| compound | case | theory | remark | energy of the transition state relative to the gas-phase reactant [eV] |
|---|---|---|---|---|
| elementary step chd* → cyclo[CH2CHCHCHCHCH]* + H* on Ir(111) with coadsorbed Cl at 6.8 per nm² | 1.03 nm² cell, chd: 1,3-cyclohexadiene | optB88-vdW//rev-vdW-DF2 | the same calculation in rev-vdW-DF2 missed its lab check on clean surfaces' barriers; the barrier may be too high, as the path starts above the reactants' lowest state; the layer rearranges into a higher form than its reference, and a lower one may exist; any barrier to entering the layer is left out | -0.54 |
| HCOOH* → CHOH* + O*, Ru(0001), 1.9 chd nm⁻² precoverage | 1.59 nm² cell, chd: 1,3-cyclohexadiene | rev-vdW-DF2 | this method missed its lab check on clean surfaces' barriers; any barrier to entering the layer is left out | -0.11 |
| H2O(a) → OH(a) + H(a) on the Mo(321) surface with a preadsorbed bromine density of 7.2 atoms/nm² | 1.11 nm² cell | r2SCAN+rVV10//rev-vdW-DF2 | the same calculation in rev-vdW-DF2 missed its lab check on clean surfaces' barriers; any barrier to entering the layer is left out | -0.26 |
| CH3OH* → CH2OH* + H* on acac-precovered Rh(111) (1.3 acac/nm²) | 1.57 nm² cell, acac: acetylacetonate | rev-vdW-DF2 | this method missed its lab check on clean surfaces' barriers; any barrier to entering the layer is left out | -0.19 |